Computed values

CoPt8 [I4/mmm, #139] was studied in DFT-r2SCAN, where its maximum local moment m_max equals 2.35 μ_B, its saturation magnetization equals 0.37 T, its magnitude of the spin polarization at the Fermi level equals 16 % and its energy of the lowest non-ferromagnetic order relative to the ferromagnetic state equals 18 meV per magnetic atom.
Li4Cr2Ti3V3O16 [P1, #1] was studied in r2SCAN+U, where its maximum local moment m_max equals 2.40 μ_B, its saturation magnetization equals 0.00 T and its energy of the lowest non-ferromagnetic order relative to the ferromagnetic state equals -13 meV per magnetic atom.
ilmenite-type manganese metastannate was studied in r2SCAN+U, where its maximum local moment m_max equals 4.21 μ_B, its saturation magnetization equals 0.00 T and its energy of the lowest non-ferromagnetic order relative to the ferromagnetic state equals -13 meV per magnetic atom.
AgIn7Te4Se16 [I-4, #82] was studied in r2SCAN+rVV10, where its maximum local moment m_max equals 0.10 μ_B, its saturation magnetization equals 0.03 T and its magnitude of the spin polarization at the Fermi level equals 64 %.
Zn7IrO4(O2)6 [P1, #1] was studied in DFT-r2SCAN, where its maximum local moment m_max equals 0.46 μ_B, its saturation magnetization equals 0.00 T and its energy of the lowest non-ferromagnetic order relative to the ferromagnetic state equals -5 meV per magnetic atom.
Fe6Si2B [P-62m, #189] was studied in DFT-PBEsol, where its maximum local moment m_max equals 2.12 μ_B, its saturation magnetization equals 1.49 T, its magnitude of the spin polarization at the Fermi level equals 35 % and its energy of the lowest non-ferromagnetic order relative to the ferromagnetic state equals 68 meV per magnetic atom.
CuMgO2 [Cmme, #67] was studied in DFT-r2SCAN, where its maximum local moment m_max equals 0.55 μ_B, its saturation magnetization equals 0.00 T and its energy of the lowest non-ferromagnetic order relative to the ferromagnetic state equals -98 meV per magnetic atom.
Within r2SCAN+rVV10, EuZnIn3 [I4mm, #107] (remark: the magnetic order is undecided) is found to have a maximum local moment m_max of 6.92 μ_B, a saturation magnetization of 0.00 T, a magnitude of the spin polarization at the Fermi level of 0.00 % and an energy of the lowest non-ferromagnetic order relative to the ferromagnetic state of -2 meV per magnetic atom.
Within r2SCAN+rVV10, LiCeCuTe4 [P4/nmm] (remark: the magnetic order is undecided) is found to have a maximum local moment m_max of 0.98 μ_B, a saturation magnetization of 0.00 T, a magnitude of the spin polarization at the Fermi level of 0.00 % and an energy of the lowest non-ferromagnetic order relative to the ferromagnetic state of -1 meV per magnetic atom.
Within r2SCAN+rVV10, Fe2Ga2Se5 [C2/m, #12] is found to have a maximum local moment m_max of 3.35 μ_B, a saturation magnetization of 0.00 T and an energy of the lowest non-ferromagnetic order relative to the ferromagnetic state of -118 meV per magnetic atom.
GdZrSb [I4/mmm, #139] was studied in DFT-r2SCAN (remark: the magnetic order is undecided), where its maximum local moment m_max equals 7.30 μ_B, its saturation magnetization equals 0.00 T, its magnitude of the spin polarization at the Fermi level equals 0.00 % and its energy of the lowest non-ferromagnetic order relative to the ferromagnetic state equals 0.0 meV per magnetic atom.
inverse spinel copper(II) gallate [Imma, #74] was studied in r2SCAN+U, where its maximum local moment m_max equals 0.72 μ_B, its saturation magnetization equals 0.00 T and its energy of the lowest non-ferromagnetic order relative to the ferromagnetic state equals -3 meV per magnetic atom.
Within r2SCAN+rVV10, K2CoCr4O14·2H2O [P-1, #2] (remark: the magnetic order is undecided) is found to have a maximum local moment m_max of 2.53 μ_B, a saturation magnetization of 0.10 T and an energy of the lowest non-ferromagnetic order relative to the ferromagnetic state of 0.0 meV per magnetic atom.
Ca3Al8OsO16 [P1, #1] was studied in DFT-r2SCAN (remark: the magnetic order is undecided), where its maximum local moment m_max equals 1.08 μ_B, its saturation magnetization equals 0.08 T and its energy of the lowest non-ferromagnetic order relative to the ferromagnetic state equals 0.0 meV per magnetic atom.
Within r2SCAN+U, LiMnB2O5 [P2_1/c, #14] is found to have a maximum local moment m_max of 3.31 μ_B, a saturation magnetization of 0.00 T and an energy of the lowest non-ferromagnetic order relative to the ferromagnetic state of -5 meV per magnetic atom.
Cu8Cd3RhSn4Te8Se8 [Imm2, #44] was studied in r2SCAN+rVV10, where its maximum local moment m_max equals 0.45 μ_B, its saturation magnetization equals 0.00 T, its magnitude of the spin polarization at the Fermi level equals 0.00 % and its energy of the lowest non-ferromagnetic order relative to the ferromagnetic state equals -21 meV per magnetic atom.